Simulation summary

With ωB97M-V/SMD//B3LYP-D4 with no outer waters, we obtain for aqueous-phase [Ni(C₂H₃O₂)(H₂O)₅]+ (octahedral, triplet, ligand bound by 1 carboxyl O; ligand, in any protonation state: acetate) a Wiberg index of the nickel–carboxyl oxygen bond of 0.21, a lowest Ni–O(H2O) WBI of 0.15 and a maximum nickel–water bond order (Wiberg) of 0.16.
Calculations on aqueous-phase [Ni(CHO₂)(H₂O)₅]+ (octahedral, triplet, ligand bound by 1 carboxyl O; ligand, in any protonation state: formate) with ωB97M-V/SMD//B3LYP-D4 with no outer waters yield a Wiberg index of the nickel–carboxyl oxygen bond of 0.21, a lowest Ni–O(H2O) WBI of 0.15 and a maximum nickel–water bond order (Wiberg) of 0.18.
Calculations on aqueous-phase [Ni(C₂F₃O₂)(H₂O)₅]+ (octahedral, triplet, ligand bound by 1 carboxyl O; ligand, in any protonation state: trifluoroacetate) with ωB97M-V/SMD//B3LYP-D4 with no outer waters yield a Wiberg index of the nickel–carboxyl oxygen bond of 0.18, a lowest Ni–O(H2O) WBI of 0.16 and a maximum nickel–water bond order (Wiberg) of 0.18.
With ωB97M-V/SMD//B3LYP-D4 with no outer waters, we obtain for [Ni(C₄H₄O₅)(H₂O)₅] (solvent: water) (octahedral, triplet, ligand bound by 1 carboxyl O, protonated at alcohol O; ligand, in any protonation state: L-malate) a Wiberg index of the nickel–carboxyl oxygen bond of 0.19, a lowest Ni–O(H2O) WBI of 0.15 and a maximum nickel–water bond order (Wiberg) of 0.17.